Simulation summary

RPBE on rescaled r²SCAN geometries gives the Mo-B pair (Mo on Cu's site and interstitial B) in Cu (space group Fm-3m) (108-site supercell, 2.29 Å apart, sharing 3 host neighbours, B beside 6 Cu) (remark: not checked against measurements; the lone B has another site of nearly the same energy) a binding energy (positive for attraction) of 0.488 eV.